Computed values

We ran r²SCAN on Pb3Mg3(TeO6)(PO4)2 in #150 and found that its hole effective mass in the ab plane is 2.5 m₀ and its hole effective mass along [001] is 4.0 m₀. When BaCu2Sb3 in #139 is calculated with r2SCAN+rVV10, the interband imaginary permittivity ε″ at 3 eV is 9.5 and the interband imaginary permittivity ε″ at 5 eV is 8.2. We ran r2SCAN shifted to the HSE06 gap on HgCrPuO6 in #14 and found that its calculated onset energy in excess of the band gap E_g is 0.00 eV, its threshold energy for direct absorption of 10 per micrometer is 2.78 eV, its absorption coefficient at 589 nm from direct transitions is 0.00 per μm and its limiting efficiency of a 0.5-micrometre-thick solar cell based on the direct absorption spectrum is 10.1 %. When KSrMoF6 in #163 is calculated with HSE, the calculated energy gap is 4.33 eV. When Sc3AgIn2 in #123 is calculated with r²SCAN, the N_3d(E_F) of Sc in states/(eV·Sc atom) is 0.86, the N_4d(E_F) of Ag in states/(eV·Ag atom) is 0.066, the N_5s(E_F) of In in states/(eV·In atom) is 0.013 and the N_5p(E_F) of In in states/(eV·In atom) is 0.20. We ran r²SCAN on NbZnGa2 in #119 and found that its CIELAB lightness is 72, its CIELAB a* is 2, its CIELAB b* is -3 and its C*_ab is 4. When C24H24N4O4Si in #2 is calculated with HSE, the calculated minimum direct band gap is 4.07 eV and the calculated band-gap energy (incl. SOC) is 4.06 eV. We ran r2SCAN+rVV10 on NiP2Se6 in #5 and found that its E_form is -0.13 eV/atom. When Ti3W2MoB4 in #38 is calculated with r²SCAN, the N_3d(E_F) of Ti in states/(eV·Ti atom) is 0.49, the N_5d(E_F) of W in states/(eV·W atom) is 0.33, the N_4d(E_F) of Mo in states/(eV·Mo atom) is 0.41 and the N_2p(E_F) of B in states/(eV·B atom) is 0.086. When Cu15Au4Ge in #123 is calculated with r²SCAN, the DOS at E_F with SOC is 0.32 per eV per atom. When Cs6VP4 in #186 is calculated with r2SCAN+rVV10, the V/N is 38.3 A^3/atom. We ran r²SCAN on Ba6Bi2Te3O18 in #71 and found that its r²SCAN energy gap without spin-orbit interaction is 2.60 eV. We ran HSE on C14H16CoN6O4S2 in #2 and found that its calculated energy gap is 3.68 eV. We ran r²SCAN on Sc2Rh3Ir3 in #47 and found that its G is 108 GPa, its tensile modulus is 280 GPa, its negative ratio of transverse to axial strain is 0.30, its density is 13.6 g/cm³, its incompressibility K is 234 GPa and its elastic anisotropy (universal index) is 0.93. We ran r²SCAN on BaLa2WO7 in #14 and found that its elastic modulus c44 is 48.6 GPa, its elastic modulus c55 is 61.8 GPa, its elastic modulus c66 is 66.3 GPa, its elastic modulus c15 is -12.8 GPa, its elastic modulus c25 is -4.2 GPa and its elastic modulus c35 is -13.5 GPa. When SrCu2O3 in #65 is calculated with r²SCAN, the strontium electric field gradient (V_zz) is -4.66 ×10²¹ V/m², the Sr quadrupolar asymmetry parameter η_Q is 0.01, the Sr NQCC (absolute value) is 34.4 MHz, the highest NQR transition frequency for Sr is 5.73 MHz, the copper electric field gradient (V_zz) is 2.55 ×10²¹ V/m² and the Cu quadrupolar asymmetry parameter η_Q is 0.60.